Calculations on the radium dysprosium oxide Ra₃Dy₄O₉ in R-3c (NM calculation) with r2SCAN yield a formation enthalpy of -3.4 eV atom⁻¹. With PBE, we obtain for Na3Hg in Fm-3m a net magnetization of 0.0 μB/atom.